Simulation summary

Formula, Symmetry, Method, Result
Sr4InO5, I4, "r²SCAN+rVV10, for the best-conducting or the mean polarisation", photon energy at which transitions between bands give an ε2 of 1 for the best-conducting or the mean polarisation 3.06 eV; energy of the lowest plasmon for the best-conducting or the mean polarisation 1.51 eV
TmCu2Ge2, I4/mmm, "r²SCAN+rVV10, for the best-conducting or the mean polarisation", photon energy at which transitions between bands give an ε2 of 1 for the best-conducting or the mean polarisation 0.36 eV
pyrochlore Tl2Mn2O7, -, "r²SCAN, for the best-conducting or the mean polarisation", photon energy at which transitions between bands give an ε2 of 1 for the best-conducting or the mean polarisation 2.07 eV
Ba4Bi3O11, Amm2, "r²SCAN, for the best-conducting or the mean polarisation", photon energy at which transitions between bands give an ε2 of 1 for the best-conducting or the mean polarisation 1.43 eV; energy of the lowest plasmon for the best-conducting or the mean polarisation 0.68 eV
Ba2NbVO6, I4/mmm, "r²SCAN, for the best-conducting or the mean polarisation", photon energy at which transitions between bands give an ε2 of 1 for the best-conducting or the mean polarisation 1.92 eV
Sr2Nb5O9, P4/mmm, "r²SCAN+rVV10, for the best-conducting or the mean polarisation", photon energy at which transitions between bands give an ε2 of 1 for the best-conducting or the mean polarisation 0.52 eV
In3Se4, R-3m, "r²SCAN+rVV10, for the best-conducting or the mean polarisation", photon energy at which transitions between bands give an ε2 of 1 for the best-conducting or the mean polarisation 1.10 eV